[r²SCAN+rVV10] amorphous SiO2 bearing 4.1 OH groups per square nanometer, C atom (in C7H6O; bonded to 3 C) of reacted benzaldehyde (inserted into a surface Si-O bond), surface concentration Γ = 0.69 nm⁻² (remark: one small patch, and a learned potential made the glass; the surface is metastable, as it has a lower form; other products may be lower): smallest bond length d(C–C) = 1.39 angstrom, C-C bond length (max) = 1.50 angstrom, perpendicular height above the outermost heavy atom of the adsorbate-free substrate = 0.2 angstrom
[r²SCAN+rVV10] pristine ruthenium (0001) substrate, C atom (bonded to 3 C and Ru; one of 2 alike) of intact adsorbed Ru(EtCp)2, surface concentration Γ = 0.99 nm⁻² (remark: at best metastable, as a reacted form is lower): smallest bond length d(C–C) = 1.43 angstrom, C-C bond length (max) = 1.50 angstrom, d(C–Ru) = 2.18 angstrom, perpendicular height above the outermost heavy atom of the adsorbate-free substrate = 5.4 angstrom